Q: What does r2SCAN give for Cu8AgAl4 intermetallic (Pmm2, #25)?
A: The number of 3d electrons per copper atom in filled states is 9.7, the copper 3d band centre (filled states only, Fermi level at zero) is -3.62 eV, the number of 4d electrons per silver atom in filled states is 9.8, the silver 4d band centre (filled states only, Fermi level at zero) is -5.16 eV, the number of 3p electrons per aluminum atom in filled states is 2.7 and the aluminum 3p band centre (filled states only, Fermi level at zero) is -4.22 eV.